Simulation summary

With DFT (PBEsol), we obtain for BeZnTe<sub>2</sub> [No. 156] a bulk modulus of 54 GPa. Calculations on rock-salt ScBi [No. 225] with rSCAN yield a density of states within about 0.2 eV of the Fermi level of 0.158 states/eV per atom and a mean Fermi velocity of 6.237 10⁵ m/s. With MACE-MPA-0 (machine-learned potential), we obtain for Fe<sub>3</sub>Ni<sub>3</sub>O<sub>8</sub> [No. 44] (under uniaxial strain of -0.8% in the [001] direction) an energy relative to the unstrained cell of 0.289 meV/atom and a uniaxial stress, positive in tension of -1.043 GPa. Calculations on AlP [P63mc] (on the lattice of AlAs) with GW (G0W0 from PBE) yield a calculated band gap of 2.78 eV. In the lab, unstrained AlP (sphalerite, F-43m) shows a band gap of 2.5 eV (298 K).